- Hf3Nb2O10 in I4/mmm: DFT (PBEsol) V/N 10.4 Å³/atom
- PtSi5C5Sn in P3m1, uniaxial strain ε = +1.6% along [1-100]: DFT (PBE) calculated band gap Eg 0.00 eV
- ErNbO4 in I-4m2, +1.5% biaxial strain in the (001) plane: DFT (PBEsol) V/N 14.5 Å³/atom
- YNbO4 in P4/nbm: DFT (PBE) (remark: doubtful) directionally averaged hole effective mass (harmonic mean) 2.392 m0
- Co3Pd in P-3m1, -3% uniaxial strain along [0001]: DFT (PBEsol) V/N 11.4 Å³/atom
- PbGeSSe in Pmn2_1, +3% shear deformation between [001] and [100]: HSE06 hybrid DFT calculated min. direct gap 0.771 eV
- L12 TiZn3: SevenNet-l3i5 (machine-learned potential) B0 101 GPa
- Ca2MgH4Bi2O10 in P-1: DFT-LDA electron band mass 0.50 m0
- BiAsSe2Te, sheet, +2% in-plane biaxial strain: TPSS energy difference ΔE with respect to the unstrained lattice 5.786 meV/atom, average in-plane stress σ2D (+ tensile, − compressive) 1.569 N/m
- In7P5As2 in C2, ordered C2 structure with 43% unlike-atom pairs: PET-OMAD-S (machine-learned potential) E − E(C2 order, 48% unlike pairs) -0.029 meV/atom
- TaNbP2 in Imm2: revPBE lowest optical phonon frequency at Γ (imaginary shown as negative) 152.7 cm-1
- Sc2InAl2N5 in R-3m, +2% uniaxial strain along [0001]: DFT (PBE) energy difference ΔE with respect to the unstrained lattice 5.475 meV/atom, uniaxial stress (tension positive) 8.206 GPa
- Ag14Fe2O9 in P-3: PBE+U lattice parameter a 7.348 angstrom, length of lattice vector c 8.089 angstrom
- WN in P6_3mc: revPBE (remark: doubtful: it includes the strain energy of another functional's geometry) formation enthalpy -0.02 eV/atom; vs experiment: WN (phase not stated): formation enthalpy -24 kJ/mol
- MnFe3 in Pmm2: MEAM (force field) V/N 11.9 Å³/atom
- Co2Te3 in R-3: DFT-LDA net magnetic moment μ 0.05 Bohr magnetons per atom